Simulation summary

| crystal | symmetry | system | functional | remark | result |
|---|---|---|---|---|---|
| Pt11Al5 | P2/m | neutral Pt vacancy (site 5 of 7), 32-atom cell, Pt-rich | r2SCAN+SOC | doubtful: it includes the strain energy of another functional's geometry | formation enthalpy 1.79 eV |
| ZrSnPtSe6 | P3m1 | Sb substituting for Pt, 1 in 4 | LDA | - | calculated energy gap between occupied and unoccupied states 0.000 eV |
| MgHfZrZn | P4mm | - | HISS+SOC | - | calculated electronic band gap 0.00 eV |
| Ti₇VC₄ | #160 | - | PET-OMat-S (machine-learned potential) | - | E_form -0.64 eV per atom |
| Ta₂VRu₅ | #55 | - | revTPSS | - | density of states N(E) averaged over approximately EF ± 0.4 eV 0.546 states/eV per atom |
| HfNbV₂C₄ | #160 | boron substituting for carbon (site 8 of 8), doped with 12.5% boron | r2SCAN | - | a-axis lattice constant 3.108 Å; unit cell dimension c 60.23 Å; average bond length at the dopant site (6 nearest neighbors) 2.211 Å; relative change in volume per atom 1.036 % |
| Ba₂MgAu(112̄0) slab | #160 | film 14.2 angstroms in thickness | r2SCAN | - | density of states N(E) averaged over approximately EF ± 0.2 eV 0.893 states/eV per atom |
| ZnS | #8 | silicon substituting for sulfur (site 4 of 5), 1/20 substitution | HSE06 | - | calculated energy gap between occupied and unoccupied states 0.000 eV |
| Y₂ZrRh₃(101̄0) slab | #164 | film 16.3 angstroms in thickness | PBEsol | - | surface energy 1.45 J m⁻² |
| Pt₂Cu | #156 | silver substituting for copper (next to 3 Cu and 9 Pt), 1/12 substitution | r2SCAN | - | density of states N(E) averaged over approximately EF ± 0.4 eV 0.769 states/eV per atom |
| HfZrGa₂ | #9 | lead substituting for gallium (next to 2 Ga, 3 Hf and 4 Zr), 1/16 substitution | BEEF-vdW | - | density of states N(E) averaged over approximately EF ± 0.4 eV 0.572 states/eV per atom |
| Ti2Mo2N3 | I4/mmm | (100) surface, 6.3 Å film | r2SCAN | - | surface energy 1.84 J m⁻² |